Simulation summary

Calculations on Zn_Ga in monoclinic InGaZnO4 [P2/m, no. 10] (Ga and Zn ordered in rows, charge 0, spin 1/2, about Cs symmetry, nucleus: In with 6 O at 2.15 to 2.25 Å, 3.15 Å from the atom with the most spin) with PBEsol on HSE06 geometries (remark: the isotropic part lacks core polarization) yield a Fermi contact hyperfine parameter a of ¹¹⁵In of -21.7 MHz and an anisotropic ¹¹⁵In hyperfine interaction constant b (A∥ = a + 2b) of -0.30 MHz.